Computed values

formula & space group & system & functional & remark & result \\
\hline
monoclinic HfCo$_2$PdSi$_4$ & Pm & biaxially strained by -2.25% in the (010) plane, cell otherwise fixed & SevenNet-0 (machine-learned potential) & - & elastic strain energy 15.05 meV per atom; mean in-plane stress (negative in compression) -8.088 GPa \\
orthorhombic Hf$_3$TiN$_4$ & Imm2 & - & r2SCAN & - & mass density 11.99 g/cm^3; ⟨d$_{NN}$⟩ 2.215 Å; lattice constant a 3.093 Å; b-axis length 10.70 Å; unit-cell parameter c 5.350 Å; average nearest-neighbor distance at the 6-coordinate Ti site 2.211 Å \\
theta-Ga$_2$Cu & P4/mmm & - & r2SCAN & doubtful: it includes the strain energy of another functional's geometry & formation energy from the elements 0.04 eV/atom \\
monoclinic MgSn$_5$O$_6$ & Cm & - & PBE & - & mean atomic volume 18.8 Å³ per atom \\
MgAg2SnSe4 & C2/m & - & PBEsol & - & mean atomic volume 21.4 Å³ per atom \\
tetragonal Mn$_4$CoNi$_5$ & P4/mmm & - & PET-OMat-S (machine-learned potential) & doubtful: it relaxed to a cell whose proportions differ from the given one's by over 8% & G$_{VRH}$ 55.28 GPa; Young's modulus (Voigt–Reuss–Hill average) 147.2 GPa; elastic stiffness coefficient c$_{11}$ 218.3 GPa; elastic stiffness coefficient c$_{12}$ 63.38 GPa; elastic stiffness coefficient c$_{13}$ 150.8 GPa; elastic stiffness coefficient c$_{33}$ 203.2 GPa \\
rhombohedral InGaBi$_2$ & R3m & - & rSCAN & - & DOS within ~0.2 eV of E$_F$ 0.072 states/eV per atom \\
monoclinic LaBi$_3$O$_8$ & Cm & - & MACE-MPA-0 (machine-learned potential) & - & mean atomic volume 15.5 Å³ per atom \\